formula, system, method, remark, result
amorphous HfO2 with 6.7 OH per nm², "reaction C2H6ClOSi* + H* → C2H7ClOSi at a full inhibitor layer of dichlorodimethylsilane (bound by SiMe2Cl2 + H* → SiC2H6Cl* + HCl; 3.3 per nm²), 1.19 nm² cell", ωB97M-V//r2SCAN+rVV10, r2SCAN+rVV10 missed its lab check on layers' densities and losses; one patch of a glass that a learned potential made; the saddle may be that of another motion, activation barrier 0.80 eV; largest barrier from a minimum on the path itself 0.89 eV
low-cristobalite SiO2(101) carrying 4.9 surface-bound OCH3 species per nm², "reaction Ru(tmm)(CO)3 → Ru(tmm)(CO)2* + CO (Ru(tmm)(CO)3 = tricarbonyl(trimethylenemethane)ruthenium), 1.63 nm² supercell", HSE06-D3(BJ)//r2SCAN+rVV10, r2SCAN+rVV10 missed its lab check on barriers, activation barrier (from the adsorbed state) 1.88 eV; transition-state energy (relative to the separated reactants) 1.37 eV
TiN(111) fully covered by F atoms sitting where the next N layer would be, "reaction F* + MoO2Cl2 → MoO2FCl2* (bound by one of its O in the place of that F), 0.93 nm² supercell", RPBE//r2SCAN+rVV10, r2SCAN+rVV10 missed its lab check on barriers; a higher saddle may lie on the way; includes a rearrangement of the surface; the saddle may be that of another motion, activation barrier (from the adsorbed state) 0.02 eV